Simulation summary

| crystal | method | remark | total energy with respect to the rutile-type structure [meV per atom] |
|---|---|---|---|
| α-PbO2-type MgF2 | PBEsol+D3(BJ) | doubtful: it includes the strain energy of another functional's geometry | 5.25 |